r2SCAN+U shifted to the HSE06 gap gives Tl2ZnMnF6 (Fm-3m) a photon energy hν at the 10 per micron onset of direct absorption of 5.71 eV, an α$_{dir}$(589 nm) of 0.00 per μm and a limiting efficiency of a 0.5-micrometre-thick solar cell based on the direct absorption spectrum of 0.0 %.